Simulation summary

Formula  System  Method  log₁₀ of the forward rate constant k$_f$ (s⁻¹) at 200 °C  log₁₀ of the forward rate constant k$_f$ (s⁻¹) at 300 °C  log₁₀ of the forward rate constant k$_f$ (s⁻¹) at 400 °C  log10 k$_b$ (s⁻¹ per site, unit coverages) at 300 °C
elementary step RhO(CHD)* → RhO* + CHD* over Rh(100)  chd: 1,3-cyclohexadiene  harmonic transition-state theory on RPBE//rev-vdW-DF2  6.2  7.3  8.1  7.7